* a-InGaZnO4 at a low density of 5.24 g/cm³, H atom (neighbours Ga at 1.63 Å (which has 3 O), Zn at 1.81 Å (3 O); nearest O at 2.84 and 2.85 Å) at an O vacancy holding two H (charge +2; as one H on metal and a hydroxyl; the missing O was bonded to 1 In, 1 Ga and 1 Zn; nearest metals Ga at 1.6 Å, Zn at 2.0 Å, Zn at 3.0 Å, In at 3.0 Å and In at 3.6 Å): HSE06 on r2SCAN geometries (remark: such values missed their lab check, which had only other elements; a learned potential made the glass) ²H NMR quadrupolar coupling parameter C_Q 0.075 MHz, ηQ 0.20